Computed values

- Mg₃V₂O₈ (magnesium orthovanadate) (Cmce): PBE+U formation energy from the elements -2.8 eV/atom
- AlIn₅SbAs₅ (Pm): r²SCAN formation energy from the elements -0.4 eV/atom
- SnSrZr₂O₆ (Amm2): MACE-MPA-0 (machine-learned potential) formation energy from the elements -3.0 eV/atom
- ordered Hf₀.₇₅Zr₀.₂₅O₂ (Immm): GGA-PBE formation energy from the elements -3.5 eV/atom